First-principles data

gamma′-GaSe (R-3m), -4.5% biaxial strain in the (0001) plane, other dimensions held; HSE06+BSE; refractive index at 589 nm with excitons: 3.017 [experiment: unstrained GaSe (phase not stated): refractive index = 3 (at 514 nm)]
C3NbTa2 (Amm2, #38); HISS; density of states within about 0.4 eV of the Fermi level: 0.512 states/eV per atom
PbSSeSn (R3m, #160), 2 GPa; r2SCAN+SOC; volume: 25.9 Å³ per atom
In2LuAlS6 (R3); PBEsol; static permittivity: 19.0